Simulation summary

Sc5RuAl2 in Pbam
functional: r2SCAN
ruthenium electric field gradient (V_zz): -9.20 ×10²¹ V/m²
Ru-site field-gradient asymmetry parameter: 0.77
Ru quadrupolar coupling magnitude: 102 MHz
highest-frequency Ru NQR line: 28.1 MHz
aluminum electric field gradient (V_zz): 1.89 ×10²¹ V/m²
Al-site field-gradient asymmetry parameter: 0.16

NaTlNpBr₆ in P-31c
functional: r2SCAN+rVV10 shifted to the HSE06 gap
long-wavelength refractive index: 1.92
optical permittivity ε_opt: 3.70
refractive index at 589 nm: 2.03
static electronic birefringence: 0.001
birefringence (λ = 589 nm): 0.007
absorption threshold for vertical transitions at α = 1 μm⁻¹: 2.45 eV